First-principles data

r2SCAN meta-GGA predicts that RhPtCu₂ (space group R3m) has a volume of 13.3 Å³ per atom.
r2SCAN meta-GGA predicts that Ir₃Co₁₁ (space group P6̄m2) has a bulk modulus K of 244 GPa.
r2SCAN meta-GGA predicts that the (100) LaPdGe₂Si surface (space group I4mm) (6.7 Å thin film) has an average DOS within approximately ±0.2 eV of the Fermi level of 0.574 states/eV per atom.
r²SCAN+SOC predicts that In replacing Al in Ni₄AlGe (space group Pmc2₁) (1 in every 4 substituted) has an average DOS within approximately ±0.4 eV of the Fermi level of 0.529 states/eV per atom.